Ru(0001), with a quarter layer of O in hcp hollows (2×2), Cl atom (bonded to 3 Ru of the surface) of reacted SnCl4 (split into Cl3Sn (on O and Ru) and Cl (on Ru)), coverage 0.99 per nm²; r²SCAN+rVV10 (remark: other products may be lower); shortest bond length Cl-Ru (to the surface): 2.46 Å; longest bond length Cl-Ru (to the surface): 2.51 Å; height above the adsorbate-free surface's top heavy atom: 0.8 Å